DFT results

DD-RSH-CAM gives a Pt-for-Zr substitution in ordered Hf0.5Zr0.5O2 (space group #4) (an ordered alloy) (remark: a charge may not be stable) an emission width at 300 K (hole capture at charge -1) of 0.80 eV.